Computed values

Calculations on Sr2PdPt3 (R-3m, No. 166) with PET-OMat-S (machine-learned potential) yield a transverse wave speed cT in a polycrystalline solid of 1.935 km/s and a θD^el of 235.8 K.